| compound | space group | method | result |
|---|---|---|---|
| Mn2Pd8As | P4/mmm | DFT-r2SCAN | mean Bader basin volume (Mn) 11.0 Å³; mean Bader basin volume (Pd) 16.6 Å³; mean Bader basin volume (As) 13.9 Å³ |
| GaSb4Te7 | P-3m1 | r²SCAN+rVV10 | field gradient Vzz (Ga) 0.45 ×10²¹ V/m²; field gradient's asymmetry (Ga) 0.00; quadrupole coupling size (Ga) 1.84 MHz; highest NQR line (Ga) 0.921 MHz |
| NaCeF4 | I41/amd | r²SCAN+U | net magnetic moment 0.17 μB/atom |
| SrAcAgTe3 | P21/m | r²SCAN+rVV10 | formation energy -1.47 eV/atom |